Computed values

We ran rev-vdW-DF2 on Mo(HBr)(NH2)Br adsorbed on the Mo/N-terminated (001) surface of β-Mo2N (remark: some starts fell apart, so it may be short-lived) and found that its intramolecular N–H bond length of the adsorbed species is 1.03 Å.